Calculated properties

crystal; system; theory; remark; result
the L12 Al3Sc(111) / Si-terminated fluorite CoSi2(111) junction; listed from the bottom up, matched at 3:7 surface cells, strained by up to 0.3%, each crystal's close-packed rows turned from the last one's by 11°; GGA-PBEsol; "the same calculation in r2SCAN missed its lab check; an idealized interface"; adhesion work Wa of CoSi2 on underlying Al3Sc 2.46 J/m^2
the fcc Cu(111) / 7 atomic planes of bcc W(110) / fcc Cu(111) junction; listed from the bottom up, matched at 9:7:9 surface cells, strained by up to 1.7%, each crystal's close-packed rows turned from the last one's by 7° then 7°, the two leads twinned; GGA-PBEsol; "the same calculation in r2SCAN missed its lab check; an idealized interface"; Wad of the W/upper Cu interface 4.05 J/m^2
C54 TiSi2(001) / 4 atomic planes of bcc Ta(110) / bcc Mo(110) junction; listed from the bottom up, matched at 6:15:16 surface cells, strained by up to 4%, each crystal's close-packed rows turned from the last one's by 1° then 0°, with a the shortest axis and c the longest; GGA-PBEsol; "the same calculation in r2SCAN missed its lab check; an idealized interface"; "work of adhesion (between the lower TiSi2 and the Ta) 4.28 J/m²; Wad of the Ta/upper Mo interface 5.35 J/m^2"
Ru (hcp)/TiC (rock salt, 4 atomic layers)/Ru (hcp) stack in the (0001)/(001)/(0001) orientation; listed from the bottom up, matched at 15:10:15 surface cells, strained by up to 1.8%, each crystal's close-packed rows turned from the last one's by 4° then 4°; GGA-PBEsol; "the same calculation in r2SCAN missed its lab check; an idealized interface"; thermodynamic work of adhesion, upper ruthenium on TiC 3.65 J/m^2
fcc Rh(111) / D022 Al3Ti(112) junction; listed from the bottom up, matched at 13:3 surface cells, strained by up to 2.2%, each crystal's close-packed rows turned from the last one's by 21°; GGA-PBEsol; "the same calculation in r2SCAN missed its lab check; an idealized interface"; adhesion work of Al3Ti atop Rh 4.53 J/m^2
the CsCl-type RuAl(110) / 7 atomic planes of N-terminated rock-salt TaN(111) / CsCl-type RuAl(110) junction; listed from the bottom up, matched at 8:12:8 surface cells, strained by up to 3%, each crystal's close-packed rows turned from the last one's by 7° then 7°; GGA-PBEsol; "the same calculation in r2SCAN missed its lab check; an idealized interface; a layer is distorted or partly rebuilt"; work of adhesion of the top RuAl on TaN 2.13 J/m^2
fcc Rh(111)–B20 CoSi(001) contact; listed from the bottom up, matched at 15:5 surface cells, strained by up to 1.6%, each crystal's close-packed rows turned from the last one's by 3°; GGA-PBEsol; "the same calculation in r2SCAN missed its lab check; an idealized interface"; adhesion work of CoSi atop Rh 3.96 J/m^2
coincidence interface of B20 CoSi(001) with O-terminated α-quartz SiO2(0001); matched at 8:7 surface cells, rotated by 0°, SiO2 strained by 2.9% and 1.8%; GGA-PBEsol; "the same calculation in r2SCAN missed its lab check; an idealized interface; a lower structure may exist; the partner has distorted; the bare oxygen-rich face may have a lower form; the interface was relaxed in a higher electronic state; its electronic or magnetic state is unsure"; "work of adhesion 4.23 J/m^2; W_sep for adhesive failure, both faces keeping their interfacial atoms 4.86 J/m^2"
fcc Rh(111) / L12 Al3Sc(111) junction; listed from the bottom up, matched at 13:3 surface cells, strained by up to 1.7%, each crystal's close-packed rows turned from the last one's by 16°; r²SCAN; "this method missed its lab check; an idealized interface; it has moments that may be an artifact"; adhesion work of Al3Sc atop Rh 4.15 J/m^2
coincidence interface of Rh(111) with N-terminated WC-type TaN(0001); matched at 16:13 surface cells, rotated by 13.9°, TaN strained by 1.5% and 1.5%; RPBE; "the same calculation in r2SCAN missed its lab check; an idealized interface; the parted face is only metastable"; work of adhesion 1.61 J/m^2
fcc Cu(111) / Al3W-terminated P6322 Al5W(10-10) junction; listed from the bottom up, matched at 8:1 surface cells, strained by up to 1.9%, each crystal's close-packed rows turned from the last one's by 8°; RPBE; "the same calculation in r2SCAN missed its lab check; an idealized interface"; adhesion work of Al5W atop Cu 2.23 J/m^2
bcc Mo(110) / Mo-terminated A15 Mo3Si(001) junction; listed from the bottom up, matched at 20:6 surface cells, strained by up to 2%, each crystal's close-packed rows turned from the last one's by 10°; r²SCAN; "this method missed its lab check; an idealized interface"; adhesion work of Mo3Si atop Mo 4.72 J/m^2
the fcc Rh(111) / 4 atomic planes of rock-salt ZrN(001) / fcc Rh(111) junction; listed from the bottom up, matched at 5:3:5 surface cells, strained by up to 1.6%, each crystal's close-packed rows turned from the last one's by 14° then 14°, the two leads aligned; GGA-PBEsol; "the same calculation in r2SCAN missed its lab check; an idealized interface"; thermodynamic work of adhesion, upper rhodium on ZrN 2.45 J/m^2
hcp Ru(0001) / Ta-terminated NaCl-structure TaN(111) / hcp Ru(0001) heterostructure, the TaN being 11 atomic planes thick; listed from the bottom up, matched at 4:3:4 surface cells, strained by up to 0.3%, each crystal's close-packed rows turned from the last one's by 30° then 30°; GGA-PBEsol; "the same calculation in r2SCAN missed its lab check; an idealized interface"; thermodynamic work of adhesion, upper ruthenium on TaN 6.06 J/m^2
fcc Cu(111) / D513 Cu2Al3(11-20) junction; listed from the bottom up, matched at 20:3 surface cells, strained by up to 1.6%, each crystal's close-packed rows turned from the last one's by 13°; GGA-PBEsol; "the same calculation in r2SCAN missed its lab check; an idealized interface"; adhesion work of Cu2Al3 atop Cu 2.64 J/m^2
the MnP-type NiSi(010) / 7 atomic planes of Ti-terminated rock-salt TiN(111) / MnP-type NiSi(010) junction; listed from the bottom up, matched at 4:15:4 surface cells, strained by up to 3.7%, each crystal's close-packed rows turned from the last one's by 5° then 5°; r²SCAN; "this method missed its lab check; an idealized interface"; work of adhesion of the top NiSi on TiN 4.21 J/m^2
junction of (001)-oriented rock-salt TiC with (111)-oriented face-centered cubic copper; listed from the bottom up, matched at 3:5 surface cells, strained by up to 1.3%, each crystal's close-packed rows turned from the last one's by 14°; RPBE; "the same calculation in r2SCAN missed its lab check; an idealized interface"; work of adhesion per unit area for copper atop TiC 1.49 J/m^2
the bcc Mo(110) / D022 Al3Ta(112) junction; listed from the bottom up, matched at 12:3 surface cells, strained by up to 1%, close-packed rows parallel; GGA-PBEsol; "the same calculation in r2SCAN missed its lab check; an idealized interface"; adhesion work of Al3Ta atop Mo 4.46 J/m^2
MnP-type NiSi(010) / C11b WSi2(110) junction; listed from the bottom up, matched at 5:8 surface cells, strained by up to 2.2%, each crystal's close-packed rows turned from the last one's by 2°; RPBE; "the same calculation in r2SCAN missed its lab check; an idealized interface"; adhesion work Wa of WSi2 on underlying NiSi 2.72 J/m^2
fcc Cu(111) / 3 atomic planes of Ta-terminated WC-type TaN(0001) / fcc Cu(111) junction; listed from the bottom up, matched at 4:3:4 surface cells, strained by up to 0.4%, each crystal's close-packed rows turned from the last one's by 30° then 30°, the two leads twinned; r²SCAN; "this method missed its lab check; an idealized interface; it has moments that may be an artifact"; thermodynamic work of adhesion, upper copper on TaN 3.91 J/m^2
the bcc W(110) / C2/m CuAl(010) junction; listed from the bottom up, matched at 19:2 surface cells, strained by up to 0.4%, each crystal's close-packed rows turned from the last one's by 2°; GGA-PBEsol; "the same calculation in r2SCAN missed its lab check; an idealized interface"; adhesion work of CuAl atop W 3.93 J/m^2
coincidence interface of Si-terminated CoSi2(111) with Ta-terminated WC-type TaN(0001); matched at 7:12 surface cells, rotated by 10.9°, TaN strained by -2.2% and -2.2%; r2SCAN+rVV10; "the same calculation in r2SCAN missed its lab check; an idealized interface"; work of adhesion 4.46 J/m^2
N-terminated rock-salt TiN(111) / C54 TiSi2(001) junction; listed from the bottom up, matched at 7:3 surface cells, strained by up to 2.3%, each crystal's close-packed rows turned from the last one's by 18°, with a the shortest axis and c the longest; GGA-PBEsol; "the same calculation in r2SCAN missed its lab check; an idealized interface; a lower structure may exist"; adhesion work Wa of TiSi2 on underlying TiN 3.16 J/m^2
Pd3Si-terminated Fe2P-type Pd2Si(0001) / 4 atomic planes of hcp Ru(0001) / Pd3Si-terminated Fe2P-type Pd2Si(0001) junction; listed from the bottom up, matched at 3:19:3 surface cells, strained by up to 3.3%, each crystal's close-packed rows turned from the last one's by 3° then 3°, the two leads aligned; GGA-PBEsol; "the same calculation in r2SCAN missed its lab check; an idealized interface; a lower structure may exist"; Wad of the Ru/upper Pd2Si interface 3.34 J/m^2
Al-terminated θ-CuAl2(110) / Si-terminated fluorite NiSi2(111) junction; listed from the bottom up, matched at 4:7 surface cells, strained by up to 2.5%, each crystal's close-packed rows turned from the last one's by 9°; r²SCAN; "this method missed its lab check; an idealized interface; a lower structure may exist"; adhesion work Wa of NiSi2 on underlying CuAl2 1.65 J/m^2
fcc Ir(111)/TiN(001)/fcc Ir(111) junction with 4 atomic layers of rock-salt TiN; listed from the bottom up, matched at 16:11:16 surface cells, strained by up to 2.4%, each crystal's close-packed rows turned from the last one's by 4° then 4°, the two leads aligned; RPBE; "the same calculation in r2SCAN missed its lab check; an idealized interface; a lower structure may exist"; thermodynamic work of adhesion, upper iridium on TiN 1.35 J/m^2
N-terminated rock-salt TiN(111) / bcc W(110) junction; listed from the bottom up, matched at 9:10 surface cells, strained by up to 0.9%, close-packed rows parallel; r²SCAN; "this method missed its lab check; an idealized interface"; work of adhesion per unit area for tungsten atop TiN 4.47 J/m^2
CsCl-type RuAl(110) / 4 atomic planes of hcp Ti(0001) / CsCl-type RuAl(110) junction; listed from the bottom up, matched at 6:10:6 surface cells, strained by up to 1.1%, each crystal's close-packed rows turned from the last one's by 19° then 19°; RPBE; "the same calculation in r2SCAN missed its lab check; an idealized interface; a lower electronic state may exist"; Wad of the Ti/upper RuAl interface 3.94 J/m^2
hcp Ru(0001) capped with CsCl-type NiAl(110); listed from the bottom up, matched at 13:7 surface cells, strained by up to 1.1%, close-packed rows parallel; RPBE; "the same calculation in r2SCAN missed its lab check; an idealized interface"; adhesion work of NiAl atop Ru 3.41 J/m^2
the hcp Ru(0001) / Y-terminated CrB-type YSi(010) junction; listed from the bottom up, matched at 16:6 surface cells, strained by up to 1.4%, each crystal's close-packed rows turned from the last one's by 23°; RPBE; "the same calculation in r2SCAN missed its lab check; an idealized interface"; adhesion work of YSi atop Ru 2.06 J/m^2
metal/barrier/metal stack of bcc W(110), 11 atomic planes of Ta-terminated NaCl-structure TaN(111), and bcc W(110); listed from the bottom up, matched at 6:5:6 surface cells, strained by up to 1.3%, each crystal's close-packed rows turned from the last one's by 19° then 19°; r²SCAN; "this method missed its lab check; an idealized interface"; thermodynamic work of adhesion, upper tungsten on TaN 5.55 J/m^2
junction of (001)-oriented rock-salt ZrN with (111)-oriented face-centered cubic iridium; listed from the bottom up, matched at 3:5 surface cells, strained by up to 1.3%, each crystal's close-packed rows turned from the last one's by 14°; r²SCAN; "this method missed its lab check; an idealized interface"; work of adhesion per unit area for iridium atop ZrN 3.14 J/m^2